Computed values

Compound & Space group & Method & Calculated VBM–CBM gap [eV] \\
\hline
tetragonal In3Y2Sr & P4/mmm, no. 123 & r2SCAN & 0.0 \\
orthorhombic Nb2Hf3B6 & Cmmm, no. 65 & r2SCAN & 0.0 \\
rhombohedral Au6PdBa2Si & R-3m, no. 166 & HSE06 & 0.0 \\
triclinic C14H28Eu2N4O24 & P-1, no. 2 & HSE06 & 3.2 \\
monoclinic IrAg3F8 & C2, no. 5 & r2SCAN & 0.0 \\
monoclinic NpSrK2Cl8 & P2/m, no. 10 & HSE06 & 2.4 \\
monoclinic SnSe2O6 & P21/c, no. 14 & GW (G₀W₀@r2SCAN) & 6.0 \\
monoclinic CaO2 & C2/c, no. 15 & HSE06 & 5.2 \\
monoclinic Fe3Se4S2 & Pm, no. 6 & r2SCAN & 0.8 \\
CrAmO4 & I41/amd & HSE06 & 0.9 \\
trigonal NpBaNaBr6 & P-31c, no. 163 & HSE06 & 3.8 \\
C12H10Br2FeN2O6 & P21/c & HSE06 & 2.2 \\
tetragonal Mo4VTa5 & P4/mmm, no. 123 & r2SCAN & 0.0 \\
tetragonal PdHgRb2Cl6 & I4/mmm, no. 139 & HSE06 & 1.9 \\
orthorhombic FeEuSr2O5 & Fmmm, no. 69 & HSE06 & 2.2 \\
monoclinic InNa5S4 & P21/m, no. 11 & HSE06 & 3.1 \\